First-principles data

## MoNiPd in Imm2
r2SCAN results
⟨V_Bader⟩(Mo): 13.5 Å^3
⟨V_Bader⟩(Ni): 11.7 Å^3
⟨V_Bader⟩(Pd): 15.2 Å^3

## MgCaBaSbAs in Cmc21
r2SCAN results
bandgap (r2SCAN, SOC not included): 0.92 eV

## Sn2GaIn2Zn in Ibam
r2SCAN results
density of states at the Fermi energy: 0.44 per eV per atom

## CrNi2 in Cmcm
r2SCAN results
density of states at the Fermi energy: 1.16 per eV per atom

## NH4PbCl3 in R3
HSE06 results
calculated VBM–CBM gap: 3.51 eV

## Cu2Sc5Te in I4/mcm
r2SCAN results
L* value: 76
redness (a*): -2
b* value: 13
C*: 13

## Pt2As2O7 in Fd-3m
r2SCAN results
shear modulus: 101 GPa
E: 261 GPa
Poisson's ratio: 0.29
mass density: 8.67 g/cc
bulk modulus (K): 208 GPa
universal anisotropy factor AU: 0.00

## Sc5Mg2RuIr2 in P4/mbm
r2SCAN results
NN Sc–Ir separation: 2.66 Å
NN Sc–Ru separation: 2.77 Å
NN Mg–Ir separation: 2.89 Å

## Pd9Zr2Ca in P4/mmm
r2SCAN results
shear modulus: 70.0 GPa
E: 182 GPa
Poisson's ratio: 0.30
mass density: 9.99 g/cc
bulk modulus (K): 151 GPa
universal anisotropy factor AU: 0.25

## C12H16N4Na in C2/c
r2SCAN+rVV10 results
C 2p orbital occupancy per atom: 2.5
VBM-referenced center of mass of the occupied C 2p partial DOS: -6.85 eV
N 2p orbital occupancy per atom: 3.6
VBM-referenced center of mass of the occupied N 2p partial DOS: -6.03 eV
H 1s orbital occupancy per atom: 0.6
VBM-referenced center of mass of the occupied H 1s partial DOS: -7.78 eV

## Mg4Pt5Zn in P4/mmm
r2SCAN results
K0: 147 GPa

## NaTlF4 in P4/mmm
HSE06 results
calculated VBM–CBM gap: 3.95 eV

## K2WO3S in C2/m
r2SCAN+SOC results
spin splitting ΔEVB: 0.00 meV
VB spin-splitting coefficient α: 0.00 eV Å
conduction-band spin splitting: 0.00 meV
conduction-band spin-splitting coefficient α: 0.00 eV Å

## NpAg2K3Cl9 in P-3m1
r2SCAN+U results
⟨V_Bader⟩(K): 24.8 Å^3
⟨V_Bader⟩(Ag): 18.5 Å^3
⟨V_Bader⟩(Np): 18.4 Å^3
⟨V_Bader⟩(Cl): 34.1 Å^3

## BiAsF8 in P21/m
r2SCAN+rVV10 results
ΔEf: -2.44 eV/atom

## GdSO5H in P21/c
r2SCAN results
average spin moment per Gd atom including induced moments: 7 μB

## HfAuSi in Pnma
r2SCAN results
⟨q_Bader⟩(Hf): 1.60 e
⟨q_Bader⟩(Au): -1.35 e
⟨q_Bader⟩(Si): -0.25 e

## Sc2RuGa3 in R-3m
r2SCAN results
remark: metallic, and in good metals electrons carry most of the heat
B/G: 1.75
longitudinal wave velocity: 5.77 km/s
transverse speed of sound: 3.29 km/s
mean sound speed: 3.65 km/s
Debye temperature (ΘD): 426 K
κ_min: 1.1 W/(m K)

## Co8TiZr3 in R3m
r2SCAN results
single-crystal elastic constant C11: 280 GPa
single-crystal elastic constant C12: 118 GPa
single-crystal elastic constant C13: 107 GPa
single-crystal elastic constant C33: 290 GPa
single-crystal elastic constant C44: 71.0 GPa
single-crystal elastic constant C14: -14.6 GPa

## Pd4La3Si2 in C2/m
r2SCAN results
absorption cross section per particle volume (C_abs/V) for a small sphere immersed in water, 400 to 700 nm: 19 μm²/μm³
absorption cross section per particle volume (C_abs/V) for a small sphere immersed in water, 700 to 1350 nm: 6.7 μm²/μm³

## Al6GaRu5 in Immm
r2SCAN results
electric field gradient (EFG) Vzz at gallium nuclei: 6.76 ×10²¹ V/m²
asymmetry parameter η of the Ga EFG tensor: 0.63
Ga NQCC (absolute value): 27.9 MHz
highest-frequency Ga NQR line: 14.9 MHz

## ScPdAuIn in F-43m
r2SCAN results
plasma energy: 5.77 eV
rms electron group velocity at EF: 6.99 ×10⁵ m/s
resistivity–mean free path product (ρλ): 10.6 ×10⁻¹⁶ Ω m²

## ZnBaSbI in R-3m
r2SCAN+rVV10 results
ΔEf: -1.10 eV/atom

## PuScO3 in Pnma
HSE06 results
calculated VBM–CBM gap: 2.96 eV